First-principles data

ordered Ge₀.₅Si₀.₅HfSb in P4̄m2 (using the GeNb₂SiSb₂ cell parameters) was studied in DFT-r2SCAN, where its (ρλ)_c equals 48.12 10⁻¹⁶ Ω m².